Q: What does PBE0-D3(BJ) on r2SCAN+rVV10 geometries give for one Ar atom in amorphous ZrO2 network (min.-energy site, 1 cell, d(center–nearest atom) = 2.31 Å in pristine glass, min. contact d(Ar···O) = 2.50 Å) (remark: not checked against measurements; a learned potential made the glass; bonds of the glass change)?
A: The incorporation energy relative to the isolated gas species (negative if bound) is 1.28 eV.

Task: estimate the rev-vdW-DF2 result for CH2OH adsorbed on the Ru(0001) surface precovered with 3.9 × 10^14 O atoms/cm² (1.02 nm² of surface per periodic cell) (remark: this method missed its lab check on clean surfaces).
Answer: formation energy referenced to gas-phase CH4, H2O and H2 0.96 eV and shift in adsorption energy vs. the clean surface (positive if weaker) 0.18 eV

Task: estimate the PBE0-D3(BJ)//ωB97X-D3(BJ) result for the gas-phase dissociative electron attachment e⁻ + MoCl3(NCMe) → MoCl2(NCMe)⁻ + Cl (NCMe: acetonitrile) (remark: not checked against measurements; a ground state's spin is unsure).
Answer: thermodynamic threshold (T = 0 K) 1.28 eV

Task: estimate the r2SCAN-D4/SMD//B3LYP-D4 result for the aqueous cleavage of the Si-H bond of Si(OH)3-H by water (3 further explicit waters, in pure water, associative path) (remark: this method missed its lab check).
Answer: Δ‡G at 25 °C (greatest increase from the reactants or any preceding local minimum) 80.7 kJ/mol and base-10 logarithm of the per-bond Eyring rate (s⁻¹) in neat water at 25 °C -1.3